Crystal & Case & Method & Remark & Result \\
\hline
a free-standing (011) film of 8 cation layers cut from polar orthorhombic (Pca21) HfO2 & polar axis c, with 2 × (O replaced by 2 F) on each face per 37 Å² cell & one-shot HSE06 on r2SCAN+rVV10 orbitals and geometries & not checked against measurements; includes the effect of the field from its faces' net charge & area-normalized excess energy ΔE/2A (average of both faces, relative to the crystal and free HF and H$_2$O at 0 K) -0.271 J/m^2; energy above the monoclinic bulk (space group P21/c), with HF and H$_2$O referenced to the free molecules at 0 K -6.6 meV per cation \\
a free-standing (110) film of 3 cation layers cut from tetragonal (P42/nmc) ZrO2 & indexed on a 3.6 × 3.6 × 5.2 Å cell, bare & r2SCAN+rVV10 & not checked against measurements; the film left that phase as it relaxed, and what it became depends on the search & surface excess energy per unit area relative to the parent crystal, averaged over both sides 1.617 J/m^2; energy with respect to the bulk monoclinic (P21/c) phase 950.8 meV per cation; magnitude of the vacuum potential step across the slab 0.02 eV \\
a free-standing (111) film of 5 cation layers cut from polar orthorhombic (Pca21) Hf0.5Zr0.5O2 & polar axis c, Hf and Zr in alternate planes, with 3 H2O taken up on each face per 45 Å² cell & LDA on r2SCAN+rVV10 geometries & not checked against measurements; includes the effect of the field from its faces' net charge & slab energy in excess of the bulk crystal and free H$_2$O at 0 K, divided by the total area of both surfaces -0.191 J/m^2; ΔE vs. bulk m-phase (P21/c) and free H$_2$O at 0 K -10.7 meV per cation \\